Calculated properties

compound; functional; remark; result
decomposition of adsorbed CH3NH2 to adsorbed CH3 and adsorbed NH2 on the Ir(111) surface; rev-vdW-DF2; "this method missed its lab check; a stray imaginary mode, so a lower structure may lie near"; "activation energy from the adsorbed reactant 2.52 eV; saddle-point energy with respect to the gaseous reactant 0.99 eV"
decomposition of adsorbed Ru(CO)3 to adsorbed Ru(CO)2 and adsorbed CO on the Ru(0001) surface; RPBE//rev-vdW-DF2; only an estimate, as no saddle converged; activation energy from the adsorbed reactant 0.26 eV
the reaction Si2* → 2 Si* on Si-terminated CoSi2(111); optB88-vdW//rev-vdW-DF2; the same calculation in rev-vdW-DF2 missed its lab check; activation energy from the adsorbed reactant 0.24 eV
surface reaction Si2Cl6* → 2 SiCl3* over the Si-terminated (112) plane of tetragonal MoSi2; rev-vdW-DF2; "this method missed its lab check; the path may rise further; only an estimate, as no saddle converged"; "activation energy from the adsorbed reactant 0.51 eV; saddle-point energy with respect to the gaseous reactant -0.07 eV"
the reaction CH3CH2CH2CH2* → CH3CH2CH2CH* + H* on Mo(110); RPBE//rev-vdW-DF2; -; activation energy from the adsorbed reactant 0.63 eV
decomposition of adsorbed SiO to O and Si adatoms over cobalt/silicon-terminated CoSi(100); optB88-vdW//rev-vdW-DF2; the same calculation in rev-vdW-DF2 missed its lab check; "activation energy from the adsorbed reactant 0.56 eV; saddle-point energy with respect to the gaseous reactant -1.85 eV"
the reaction Rh(CH2CHCHCH2)(Cp)* → Rh(CH2CHCCH2)(Cp)* + H* on Rh(211); RPBE//rev-vdW-DF2; -; "activation energy from the adsorbed reactant 1.17 eV; saddle-point energy with respect to the gaseous reactant -0.08 eV"
the reaction SiHCH3* → SiCH3* + H* on Si-terminated NiSi2(111); rev-vdW-DF2; this method missed its lab check; activation energy from the adsorbed reactant 0.41 eV
transformation of surface-bound Ti(NH3)I2 into surface-bound Ti(NH2)(HI)I on the nitrogen/titanium-terminated (100) face of TiN; r2SCAN+rVV10//rev-vdW-DF2; "the same calculation in rev-vdW-DF2 missed its lab check; only an estimate, as no saddle converged; the top lies below the separated reactants or products"; activation energy from the adsorbed reactant 1.19 eV
SiCl3CH3* → CH3* + SiCl3* on Si-terminated C54-TiSi2(111); optB88-vdW//rev-vdW-DF2; the same calculation in rev-vdW-DF2 missed its lab check; "activation energy from the adsorbed reactant 2.26 eV; saddle-point energy with respect to the gaseous reactant 1.75 eV"
decomposition of adsorbed CH2C(O)CHC(C)O to adsorbed CC(O)CHCO and adsorbed CH2 on the Co(0001) surface; r2SCAN+rVV10//rev-vdW-DF2; "the same calculation in rev-vdW-DF2 missed its lab check; its magnetic state may differ from rev-vdW-DF2's"; activation energy from the adsorbed reactant 1.36 eV
dissociation of adsorbed CH3C(CH2)NC into adsorbed CH3C(CH)NC and H on the Ni/Si-terminated NiSi(111) surface; rev-vdW-DF2; "this method missed its lab check; the surface itself rearranges; the barrier may be far too high, as the path may not begin at the reactant's lowest pose"; activation energy from the adsorbed reactant 1.44 eV